We ran DFT (PBEsol) on rhombohedral KSbTe₂ (R3m, No. 160) and found that its CBM effective mass is 0.14 m₀.

When monoclinic BaSrPtO₃ (C2/m, No. 12) is calculated with DFT (PBEsol) (remark: doubtful), the CBM effective mass is 0.42 m₀.

We ran DFT (PBEsol) on rhombohedral CsBrF₂ (R3̄m, No. 166) and found that its CBM effective mass is 1.21 m₀.

We ran HISS+SOC on orthorhombic ordered AlP₀.₂As₀.₈ (Imm2, No. 44) (remark: doubtful) and found that its CBM effective mass is 0.31 m₀.

When orthorhombic BeHg₂Cd₂S₅ (Imm2, No. 44) is calculated with r2SCAN-L, the CBM effective mass is 0.13 m₀.

We ran HSE06 hybrid DFT on CsNa2Sb (R3m) and found that its CBM effective mass is 0.16 m₀.

We ran r2SCAN meta-GGA on tetragonal ScSi₂TaO₈ (I4̄m2, No. 119) and found that its CBM effective mass is 1.88 m₀.

We ran DFT (PBEsol) on monoclinic YAgTe₂ (P2/m, No. 10) and found that its CBM effective mass is 0.27 m₀.

We ran r2SCAN+D3(BJ) on rhombohedral Mg₃NbSbO₈ (R3m, No. 160) and found that its CBM effective mass is 0.41 m₀.

We ran DFT (PBEsol) on cubic SrZrF₆ (Fm3̄m, No. 225) (remark: doubtful) and found that its CBM effective mass is 3.11 m₀.

We ran r2SCAN meta-GGA on Be5STe4 (R3m) and found that its CBM effective mass is 0.39 m₀.

When monoclinic Cs₂LiAg₃F₆ (C2, No. 5) is calculated with MS0, the CBM effective mass is 0.54 m₀.

When wolframite-type GaTaO₄ is calculated with r2SCAN meta-GGA, the CBM effective mass is 0.92 m₀.

When hexagonal NaAlAsH (P6₃mc, No. 186) is calculated with DFT-LDA, the CBM effective mass is 0.32 m₀.

When orthorhombic InAl₅As₆ (C222, No. 21) is calculated with optPBE-vdW, the CBM effective mass is 0.09 m₀.

We ran r2SCAN meta-GGA on monoclinic ordered Mg₀.₂₅Zn₀.₂₅Cd₀.₅Te₀.₇₅Se₀.₂₅ (Cm, No. 8) and found that its CBM effective mass is 0.13 m₀.

We ran r2SCAN meta-GGA on rhombohedral ZnPtO₃ (R3c, No. 161) and found that its CBM effective mass is 1.04 m₀.

We ran v2-sregTM on orthorhombic Ba₂MgS₃ (Immm, No. 71) and found that its CBM effective mass is 0.46 m₀.

We ran HSE06 hybrid DFT on triclinic Ba₄Bi₃SbO₁₀ (P1, No. 1) and found that its CBM effective mass is 0.80 m₀.

When tetragonal KAcPH (P4/nmm, No. 129) is calculated with DFT (PBEsol), the CBM effective mass is 0.79 m₀.

When H2AlI5 (P1) is calculated with rVV10, the CBM effective mass is 0.93 m₀.

We ran MS2 on rhombohedral PtN₂O₂ (R3̄m, No. 166) and found that its CBM effective mass is 2.43 m₀.

We ran r2SCAN meta-GGA on rhombohedral Mg₂InNbO₆ (R3, No. 146) and found that its CBM effective mass is 1.26 m₀.

We ran r2SCAN+D3(BJ) on cubic Sr₃NF₃ (Pm3̄m, No. 221) and found that its CBM effective mass is 0.43 m₀.

We ran DFT-LDA on tetragonal CsLiSe (P4/nmm, No. 129) (remark: doubtful) and found that its CBM effective mass is 0.57 m₀.

When orthorhombic LuGeNO₂ (Imma, No. 74) is calculated with TASK, the CBM effective mass is 0.74 m₀.

When monoclinic K₂CaZrS₄ (P2/m, No. 10) is calculated with DFT (PBEsol), the CBM effective mass is 0.58 m₀.

We ran DFT (PBEsol) on monoclinic ordered K₁.₅Rb₀.₅AuP (Pm, No. 6) and found that its CBM effective mass is 0.29 m₀.

When NaCl-type NaBr is calculated with DFT-LDA, the CBM effective mass is 0.29 m₀.

When AlGa2PSb2 (I-4m2) is calculated with r2SCAN meta-GGA, the CBM effective mass is 0.20 m₀.

When Ba2LaBiO6 (R-3) is calculated with r2SCAN meta-GGA, the CBM effective mass is 0.53 m₀.

When Al5P2As3 (C2) is calculated with r2SCAN+D3(BJ)-ATM (remark: doubtful), the CBM effective mass is 0.32 m₀.